DFT results

a-InGaZnO₄ (6.9 OH/nm²), Ga atom (in CH4GaO; bonded to C and O, and to 2 O of the surface) of the adsorbed product of the step O-GaMe2* + H2O → O-GaMe(OH)* + CH4 (earlier: GaMe3 binds at O-H and loses Me as CH4), coverage 0.86 × 10¹⁴ cm⁻²
functional: r2SCAN ΔSCF on r2SCAN+rVV10 geometries
remark: its lab check passed, but had no case like this; one small patch, and a learned potential made the glass; the surface is metastable, as it has a lower form; its calibration, in a metal, may not carry over; the product may have lower forms
Ga 2p3/2 core-electron binding energy (CEBE) from the adsorbate-free substrate's vacuum level on a scale anchored to one measured line: 1122.44 eV